First-principles data

cadmium telluride (CdTe), point defect Mo_Cd | r2SCAN+rVV10 (remark: the spin is unsure; this charge state isn't settled) | m_loc(Mo), q = +2, PAW-sphere projection: 1.77 Bohr magnetons | m_loc(Mo), q = +1, PAW-sphere projection: 2.49 Bohr magnetons